First-principles data

PBEsol predicts that fcc CrH2 (remark: not the ground state) has a crystallographic density D_x of 5.402 g/cm3, an average distance from each atom to its closest neighbor of 1.754 Å, a unit-cell parameter a of 4.050 Å and a ⟨d_NN⟩ (Cr site, 8-fold coordination) of 1.754 Å.
PBEsol predicts that w-InN (+1.6% uniaxial strain along [0001]) has an average lateral strain of -0.426 %.
GW (G0W0@PBE) predicts that Hg1 Mg1 S3 Zn1 (No. 156) (-1.6% biaxial strain in the (0001) plane) has a theoretical min. direct gap of 1.598 eV.
PBE gives ordered Mg0.5Zn0.5Se (No. 115) (-0.5% biaxial strain in the (100) plane) a lowest ω_opt(Γ) (< 0 if imaginary) of 70.10 cm^-1.